When magnesium sulfide (space group R3m, No. 160) is calculated with DD-RSH-CAM, the calculated VBM–CBM gap is 5.39 eV.